Calculated properties

B1 CdSe was studied in PBEsol, where its D_calc equals 7.102 g/cm3, its mean nearest-neighbour (NN) spacing equals 2.818 Å, its unit cell dimension a equals 5.636 Å and its average Se-site bond length (6 nearest neighbors) equals 2.818 Å. Measurements on CdSe (hexagonal, P63mc) find a density of 5.655 g/cm³ (single crystal, 298 K). HfSi3C2Ge2 (space group P3m1, #156) was studied in r2SCAN+rVV10, where its D_calc equals 6.004 g/cm3, its mean nearest-neighbour (NN) spacing equals 2.101 Å, its unit cell dimension a equals 3.206 Å, its unit cell dimension c equals 13.43 Å and its average distance from the Hf site to its first coordination shell equals 2.216 Å.